Calculated properties

Y6As2P3S (space group C2/m) by DFT (r2SCAN) -> elastic constant (C11) 199 GPa, elastic constant (C12) 31.7 GPa, elastic constant (C13) 35.6 GPa, elastic constant (C22) 169 GPa, elastic constant (C23) 66.8 GPa, elastic constant (C33) 164 GPa
Ti2Zr (space group #63) by DFT (r2SCAN) -> elastic constant (C44) 42.1 GPa, elastic constant (C55) 42.8 GPa, elastic constant (C66) 41.1 GPa
Cu3Fe4(PO4)6 (space group P-1) by r2SCAN+U -> elastic constant (C24) 21.9 GPa, elastic constant (C25) -3.5 GPa, elastic constant (C26) -5.1 GPa, elastic constant (C34) -4.3 GPa, elastic constant (C35) -13.9 GPa, elastic constant (C36) 10.2 GPa
Al2Pd8Ta (space group #71) by DFT (r2SCAN) -> elastic constant (C44) 78.3 GPa, elastic constant (C55) 88.2 GPa, elastic constant (C66) 87.8 GPa
RhCo5W2 (space group #38) by DFT (r2SCAN) -> elastic constant (C11) 461 GPa, elastic constant (C12) 129 GPa, elastic constant (C13) 131 GPa, elastic constant (C22) 415 GPa, elastic constant (C23) 199 GPa, elastic constant (C33) 477 GPa
CuRh4Mg3 (space group #47) by DFT (r2SCAN) -> elastic constant (C11) 200 GPa, elastic constant (C12) 113 GPa, elastic constant (C13) 113 GPa, elastic constant (C22) 253 GPa, elastic constant (C23) 63.4 GPa, elastic constant (C33) 253 GPa
RhW (space group #51) by DFT (r2SCAN) -> elastic constant (C44) 120 GPa, elastic constant (C55) 132 GPa, elastic constant (C66) 146 GPa
Sr3NbN3 (space group P63/m) by DFT (r2SCAN) -> elastic constant (C11) 77.8 GPa, elastic constant (C12) 64.3 GPa, elastic constant (C13) 37.2 GPa, elastic constant (C33) 120 GPa, elastic constant (C44) 40.4 GPa
Al2FeMn (space group #47) by DFT (r2SCAN) -> elastic constant (C44) 110 GPa, elastic constant (C55) 96.7 GPa, elastic constant (C66) 108 GPa
Ag6CaF12 (space group #1) by DFT (r2SCAN) -> elastic constant (C24) 10.2 GPa, elastic constant (C25) 3.4 GPa, elastic constant (C26) -0.5 GPa, elastic constant (C34) 6.5 GPa, elastic constant (C35) 2.8 GPa, elastic constant (C36) -1.5 GPa
CuY4Te2Se (space group #10) by r2SCAN+rVV10 -> elastic constant (C46) 19.4 GPa
Ag2GaAlS4 (space group I-4) by DFT (r2SCAN) -> elastic constant (C16) 0.4 GPa